Formula & Symmetry & System & Functional & Remark & Result \\
\hline
monoclinic hafnium oxide & P2₁/c & Ag interstitial, charge +2, spin 1/2, about Ci symmetry, nucleus: O with 1 Ag at 2.07 Å and 3 Hf at 2.17 to 2.20 Å, 2.07 Å from the atom with the most spin, mean of 2 alike & PBEsol on HSE06 geometries & - & ¹⁷O A_iso -30.9 MHz; A_dip(¹⁷O) (A∥ = A_iso + 2A_dip) -23.5 MHz; ¹⁷O quadrupole coupling constant -4.24 MHz; Voronoi atomic spin population ρ 0.143 electrons \\
α-alumina & R3̄c & Ru interstitial, charge 0, spin 1, about S6 symmetry, nucleus: O with 4 Al at 1.86 to 2.13 Å and 1 Ru at 2.22 Å, 2.22 Å from the atom with the most spin, mean of 6 alike & r²SCAN on HSE06 geometries & the ground state is unsure; in a test radical the isotropic part was over 25% off the all-electron value & ¹⁷O A_iso -38.5 MHz; A_dip(¹⁷O) (A∥ = A_iso + 2A_dip) -5.90 MHz \\